Compound	Space group	System	Method	Result
C15 NbCr2	Fd-3m	chromium-site antimony, 1 in 16	r²SCAN	a-axis lattice constant 6.974 angstrom; average nearest-neighbor distance at the 6-coordinate dopant site 2.614 angstrom; atomic volume change ΔΩ/Ω_0 2.617 %
orthorhombic BaSrGa4O8	Imm2	-	r²SCAN	a-axis lattice constant 8.446 angstrom; b 9.282 angstrom; cell length c 5.238 angstrom
ScAlN2	C2/m	Ge substituting for Al (site 3 of 3), 1 in 8	r²SCAN	a-axis lattice constant 13.33 angstrom; b 3.025 angstrom; cell length c 10.09 angstrom; average nearest-neighbor distance at the 6-coordinate dopant site 2.085 angstrom; atomic volume change ΔΩ/Ω_0 0.223 %
Ru2Ni3PtAl6	P4/mmm	Ge substituting for Al (site 1 of 3), 16.7% Ge	r²SCAN	a-axis lattice constant 2.994 angstrom; cell length c 17.33 angstrom; average nearest-neighbor distance at the 14-coordinate dopant site 2.803 angstrom; atomic volume change ΔΩ/Ω_0 1.454 %